Calculated properties

In experiments on CdTe (F-43m), the defect level above the valence band is 108 meV (for Ag, acceptor) and the defect level above the valence band is 108 meV, or 0.108 eV (for Ag, substitutional acceptor, photoluminescence). According to r2SCAN+rVV10 with HSE06 band edges, Ag replacing Cd in sphalerite-type CdTe (remark: spin-orbit coupling matters here, and is left out; less sure for a partly filled d or f shell; this method missed its lab check) has a (1-/0) CTL above the VBM of 0.18 eV and a (1-/0) CTL below the CBM of 1.39 eV.
At the PBE0-D3(BJ)/SMD//B3LYP-D4 level, Si-H bond breaking by aqueous OH⁻ etchant on silicon (Si(SiH3)3-H cluster model) (plus 2 explicit H2O, etchant conc. 1 M, proceeding associatively on a path other than the lowest found) (remark: this method missed its lab check) shows a free energy of activation ΔG_act (25 °C, max. rise from reactants or any prior minimum) of 68.4 kJ mol⁻¹.